{"formula": "CaAl₂Si₂", "sg": "P6₃/mmc, #194", "xc": "PET-OMAD-S (machine-learned potential)", "shear modulus (Hill average) [GPa]": 30.91, "Young's modulus (Hill average) [GPa]": 79.12, "elastic constant C11 [GPa]": 116.8, "elastic constant C12 [GPa]": 41.73, "elastic constant C13 [GPa]": 36.84, "elastic constant C33 [GPa]": 82.77}